Computed values

DFT-HSE06 run on CsGeO6Cl (P312, no. 149) finished: formation energy = -0.46 eV per atom